Compound, Symmetry, Functional, Other spins edge below the valence band top [eV], Other spins edge above the conduction band bottom [eV]
BiMnO3, P21/c, r2SCAN+U, 1.27, 1.52